First-principles data

crystal & symmetry & case & method & remark & result \\
\hline
CaNbIr₂Al & I-4m2, tetragonal & (100)-oriented surface, 8.3 Å film & r²SCAN+rVV10 & - & work function 3.88 eV \\
La₂Cu₂Ga & P4/mbm, tetragonal & - & SevenNet-l3i5 (machine-learned potential) & without LO-TO splitting & highest zone-center phonon frequency 176 cm⁻¹ \\
Ti₃FeAl₃Si₂ & P-62m, hexagonal & substitutional vanadium impurity at the titanium site, 11.1% V & r²SCAN & - & lattice constant a 6.396 Å; lattice constant c 3.690 Å; mean distance from the doped site to its 11 nearest neighbours 2.765 Å; change in volume per atom -1.020 % \\
ordered In₀.₅Al₀.₅P₀.₂₅Sb₀.₇₅ & Cm, monoclinic & (010)-oriented surface, 6.6 Å film & r²SCAN & - & ionization potential 5.17 eV \\
RaMg₂S₃ & Immm, orthorhombic & (010)-oriented surface, 5.2 Å film & HSE06 & - & surface energy 0.36 J/m² \\
LaYP₂ & R-3m, rhombohedral & Se_P, 25% Se & rSCAN & - & density of states within about 0.4 eV of the Fermi level 0.245 states/eV per atom \\
Zr₃NbN₄ & R-3m, rhombohedral & Mo_Nb, 1 in 4 & r²SCAN & - & lattice constant a 3.217 Å; lattice constant c 31.23 Å; mean distance from the doped site to its 6 nearest neighbours 2.267 Å; change in volume per atom -0.363 % \\
Zr₃TaN₂ & Cmcm, orthorhombic & - & HSE06 & - & density of states within about 0.4 eV of the Fermi level 0.337 states/eV per atom \\
TaPd₁₄Cu & P4/mmm, tetragonal & Cu_Pd[0] (site 3 of 5), 32-atom cell, from the pure elements & PET-OMat-S (machine-learned potential) & - & formation energy -0.07 eV \\
Co₂GaGe & Fm-3m, cubic & - & HSE06 & - & net magnetic moment 0.46 μB per atom \\
Ag₂PO₄ & Fddd, orthorhombic & (001)-oriented surface, 11.8 Å film & HSE06 & - & work function 8.05 eV \\
LaY₄P₅ & Immm, orthorhombic & (001)-oriented surface, 10.0 Å film & HSE06 & - & calculated band gap 0.00 eV \\
ordered Ta₀.₂₅Nb₀.₇₅W₂ & Cm, monoclinic & - & GGA-PBEsol & - & formation energy -0.08 eV per atom \\
wurtzite InN & P63mc & P substituting for In, 1 in 24 & r²SCAN & - & lattice constant a 3.524 Å; lattice constant c 5.708 Å; mean distance from the doped site to its 4 nearest neighbours 1.703 Å; change in volume per atom -1.534 % \\
Sc₃RhNi₂Si₃ & Amm2, orthorhombic & - & MS0 & doubtful: it includes the strain energy of another functional's geometry & formation energy -0.83 eV per atom \\
Ca₃Bi₃As₂PSeS₂ & P1, triclinic & - & r²SCAN & - & calculated band gap 1.26 eV \\